First-principles data

r2SCAN predicts that LiGe₂SiP₃ in Pmc2₁ has a crystallographic density Dx of 3.22 g/cm^3, an energy relative to competing phases of -1 meV atom⁻¹ and a cohesive energy of 3.74 eV/atom.

r2SCAN predicts that Y3O4F in C2/m has a modulus of rigidity of 62 GPa and an E-modulus of 160 GPa.

r2SCAN predicts that BeNi₄Ta(011̄2) surface in R3m (without spin polarization) has an E_surf of 2.6 J/m².

HSEsol gives MoY₇Si₈O₂₈ in P1 (remark: the magnetic order is undecided) a max. atomic moment of 1.69 μ_B and a magnetization of 0.06 T.

r2SCAN predicts that the (111) surface of W4BeB4 in Cmcm has an E_surf of 2.4 J/m².

r2SCAN predicts that the (210) surface of Ca5Ag2Sn4 in Pbam has an E_surf of 0.7 J/m².

r2SCAN predicts that magnesium fluoride(111) surface in Pa3̄ has an E_ads of CO (this calculation's functional) of -0.38 eV and an internal bond length r of CO(ads) of 1.123 angstrom.

r2SCAN predicts that Hf₂BaN₃ in P3̄m1 has a modulus of rigidity of 120 GPa and an E-modulus of 291 GPa.

r2SCAN predicts that SnTiBO₃N(0001) surface in P3 has an E_surf of 0.0 J/m².

r2SCAN+rVV10 gives the (10-10) surface of Cd(OH)F in P63mc (remark: a learned potential puts a cut that couldn't be used 0.06 J/m² lower; the crystal distorts in a learned potential) an E_vac − E_CBM (semilocal DFT) of 4.23 eV and an ionization energy (IE) calculated with a semilocal XC functional of 6.81 eV.

r2SCAN+rVV10 gives a neutral vacancy on the S sublattice in iron(II) thiocyanate in C2/m a change in net spin moment caused by a single vacancy of 0.00 μ_B.

r2SCAN+rVV10 gives Cu3PSeS3 in Pmn21 a modulus of rigidity of 37 GPa and an E-modulus of 97 GPa.